Ge2SSe3 (space group Cm), -3.6% biaxial strain in the (001) plane, other dimensions held; r2SCANh; calculated smallest direct gap 1.953 eV
NaScBi2O6 (space group R3), -3% biaxial strain in the (0001) plane; SCAN0; calculated smallest direct gap 2.982 eV
MgNb2O5 (space group Cmcm), on the lattice of MgTi2O5; hybrid DFT (HSE06); calculated smallest direct gap 1.278 eV
AlCu2InOSe3 (space group P1); DFT (r2SCAN); calculated smallest direct gap 0.180 eV
MgCdHg2Se4 (space group I-42m), +1.6% uniaxial strain along [100]; evGW0@r2SCAN; calculated smallest direct gap 0.956 eV
Ag4CsKRb2S4 (space group C2/m); HISS; calculated smallest direct gap 1.813 eV
MgHfN2 (space group R-3m); optB88-vdW; calculated smallest direct gap 2.395 eV
AsNO (space group I212121); DFT (r2SCAN); calculated smallest direct gap 3.551 eV